At the harmonic transition-state theory on RPBE//rev-vdW-DF2 level, HCOOH* → HCO* + OH* over Mo(321) precovered with acetylacetonate at 1.8 nm⁻² (1.67 nm² cell, acac: acetylacetonate) (remark: the layer has a lower arrangement that the search missed) shows a log10(kf/s⁻¹) at 200 °C of 7.6, a log10(kf/s⁻¹) at 300 °C of 8.5, a log10(kf/s⁻¹) at 400 °C of 9.2 and a log10 of the reverse reaction rate per site in s⁻¹ at unit coverages and 300 °C of -5.5.

At the TASK level, a Si dangling bond (backed by two Si and one O) with As in place of the Si near the interface of SiO2 on Si0.75Ge0.25(001) strained to Si (0.8 Å into the Si0.75Ge0.25 from interface 2) (remark: one site in one model; one charge is only metastable; the same calculation in HSE06 missed its lab check) shows a Fermi level position above the Si₀.₇₅Ge₀.₂₅ VBM where the stable charge state changes between 0 and -1 of 1.74 eV, a Fermi level position above the Si₀.₇₅Ge₀.₂₅ VBM where the stable charge state changes between 0 and -2 of 1.43 eV and a Fermi level position above the Si₀.₇₅Ge₀.₂₅ VBM where the stable charge state changes between -1 and -2 of 1.12 eV.

According to DFT (r2SCAN), an O atom (bonded to 3 In and 1 Ga; 3.19 Å from the defect) at interstitial H (charge +1; as a hydroxyl; nearest metals In at 2.5 Å, In at 2.6 Å, In at 2.7 Å, In at 2.7 Å and Ga at 3.2 Å) in indium gallium oxide (amorphous, 2 In per 1 Ga) (remark: such values missed their lab check; a learned potential made the glass) has a ¹⁷O quadrupolar coupling constant C_Q of 3.89 MHz and a ηQ of 0.24.

At the r2SCAN+rVV10 level, the band of the C-C stretch of CH3 bonded to C (mixed with the skeletal bend at C bonded to three C and Hf; one mode per cell) at the reacting site after the step O-H* + Hf(MeCp)2Me(OMe) → O-Hf(MeCp)2(OMe)* + CH4 on hydroxylated α-cristobalite SiO₂(101) (single silanols, 4.9 OH/nm²) (1.6 nm² cell) (remark: such values missed their lab check in r2SCAN+rVV10; the product may have lower forms) shows a harmonic frequency ω of 646 cm-1 and a ν̃_harm with H replaced by ²H of 587 cm-1.

According to DFT (r2SCAN), the (N_O–Si_Hf) defect complex in hafnia [Pca2₁] (charge +1, at a 3-fold site of O, C1 symmetry, local vibrational mode: the 3rd highest of 3) (remark: its lab check passed, but had no case like this; may lie within the host's longitudinal optical band) has an isotopic shift Δν in the harmonic approximation (³⁰Si relative to ²⁸Si at the Si atom of the defect) of -3.2 cm-1, an isotopic shift in harmonic frequency on replacing the defect's ¹⁴N with ¹⁵N of -5.7 cm-1 and a Δω_harm (¹⁶O → ¹⁸O at an O site 1.67 Å from the defect Si) of -19.8 cm-1.

According to r2SCAN+rVV10 with HSE06 band edges, the point defect Nb_Bi in BiSbTe₃ [P2/m] (an ordered alloy) (remark: an unsure finite-size correction; a charge may not be stable; such peaks were too low in GaN; this method missed its lab check on levels) has a free-to-bound emission peak (radiative hole capture, initial q = 0) of 0.23 eV.

According to DFT (r2SCAN), a Ga atom (bonded to 4 O; 3.73 Å from the defect) at interstitial H (charge +1; as a hydroxyl; nearest metals In at 2.5 Å, Ga at 2.6 Å, In at 2.7 Å, In at 2.7 Å and In at 2.7 Å) in In-Ga-Zn oxide (amorphous, 3:1:1 metal atomic ratio) (remark: not checked against measurements; a learned potential made the glass; without the cell's charged background, about 0.2 eV higher per unit of positive charge; with the core hole its sign may differ) has an initial-state Ga 1s core-level shift (CLS) from the mean Ga binding energy in the defect-free film of 0.01 eV and an initial-state gallium 1s core-electron binding energy minus that of the same atom without the defect of -0.01 eV.

According to transition-state theory on PBEsol with r2SCAN+rVV10's prefactor, a lone S ad-atom on Ir(111) (remark: the same calculation in r2SCAN+rVV10 missed its lab check on barriers) has a k_hop per path along the easiest direction (T = 25 °C) of 19 s⁻¹, a k_hop per path along the easiest direction (T = 100 °C) of 4000 s⁻¹, a k_hop per path along the easiest direction (T = 250 °C) of 1.8e+06 s⁻¹ and a k_hop per path along the easiest direction (T = 400 °C) of 5.3e+07 s⁻¹.

According to RPBE//r2SCAN+rVV10, initially clean Ta(110) after adsorption of 9.8 O atoms per nm² (0.92 nm² cell) (remark: r2SCAN+rVV10 missed its lab check on level shifts) has a work function (WF) of 4.47 eV and a work function shift with respect to the unmodified surface of -0.17 eV.

According to a mean-field microkinetic model on rev-vdW-DF2 (worse than guessing on published processes), thermal ALD of W on the W(110) surface from alternating pulses of WCl₆ and 1,3-cyclohexadiene (CHD) (doses: 10 Pa for 2 s then 100 Pa for 10 s, with 5 s purges, chd: 1,3-cyclohexadiene) (remark: this model missed its lab check; no growth of W, with solid WCl4 favoured; that may be false, as this functional puts deposition too far uphill) has a net areal density of W atoms added per cycle at 100 °C of 0.00 atoms/nm².

According to PBE0-D3(BJ)//ωB97X-D3(BJ), the pre-reaction complex of the gas-phase ligand exchange RhCl(PF₃)₂ + SiH(CH₃)₃ → RhH(PF₃)₂ + SiCl(CH₃)₃ (singlet) (remark: not checked against measurements) has a relative enthalpy at 298 K (vs. separated reactants) of -104.2 kJ/mol.

At the rev-vdW-DF2 on r2SCAN+rVV10 geometries level, the reaction Ge-Se + HBr → Ge-Br + H-Se of one molecule with one Ge-Se bond in non-crystalline GeSe₂ (at one 2.65 Å bond picked as typical, with the attacked Ge bonded to 3 Se, and the leaving Se to 3 Ge at angles of 97° and 105° to the bond) (remark: the same calculation in r2SCAN+rVV10 missed its lab check on reaction energies; a learned potential made the glass; the attacked bond doesn't fully break) shows a net reaction energy E_rxn (reference: molecule in vacuum and empty glass matrix, negative values favorable) of 0.44 eV.